O2 on Rh(111), bare by r²SCAN (VASP, free layers: 2, k points: 12, layers: 4) -> O2 dissociation barrier 0.00 eV, O2 dissociative chemisorption energy -4.18 eV, work function prior to adsorption of O2 5.13 eV
(10-13) grain boundary in Ru, second form, with O for its roomy atom and S for its tight atom by r²SCAN (CP2K, on a learned potential's structure) -> specific GB resistivity γ 0.8225 fΩ m²
Σ5(210) grain boundary in Cu (structure 2) with C at interstitial site 1 by LDA (CP2K, unrelaxed, basis: double-ζ polarised) -> specific GB resistivity γ 0.4735 fΩ m²
oxygen on Pt(111) by the mean of r²SCAN and BEEF-vdW -> O adsorption energy at 1/4 ML coverage -1.06 eV, differential O adsorption energy from 1/4 to 1/2 ML -0.527 eV, E_ads(O) from 1/2 to 1 ML 0.598 eV, Δφ(θ = 1/4 ML) 0.12 eV, O–surface stretching frequency at 1/4 ML 461 1/cm, energy change on swapping the surface and subsurface layers under oxygen 0.00 eV per atom
S_Ge at the a-Ti0.50(Si,Ge)0.50/Si0.5Ge0.5 interface (layer 1, site 3, neighbors: 3 Ti + 2 Ge + 1 Si, sample 2) by r²SCAN (VASP, relaxed, force limit: 0.01) -> segregation energy E_seg from the bulk -2.08 eV, ΦBn shift 0.103 eV, volume change on adding the dopant 4.40 Å^3
antimony impurity occupying germanium site 3 in plane 4, surrounded by 1 Ge and 3 Si, at an amorphous Ti0.50(Si,Ge)0.50 contact on Si0.5Ge0.5 (sample 8) by a tunnelling model on r²SCAN (VASP, relaxed, spin orbit: False) -> log₁₀(ρc in Ω·cm²) -9.48
atomic oxygen on the V monolayer supported on Ru(0001) by r²SCAN (our DFT code) -> O adsorption energy at 1/4 ML coverage -6.48 eV, differential O adsorption energy from 1/4 to 1/2 ML -5.10 eV, E_ads(O) from 1/2 to 1 ML -4.15 eV, Δφ(θ = 1/4 ML) -0.33 eV, O–surface stretching frequency at 1/4 ML 512 1/cm
Al substituting for Si in atomic plane 4 of the interface between amorphous Ti0.50(Si,Ge)0.50 and Si0.5Ge0.5 (site 1, coordinated by 1 Ge and 3 Si, sample 3) by PET-MAD (a learned potential, unrelaxed) -> segregation energy E_seg from the bulk 0.18 eV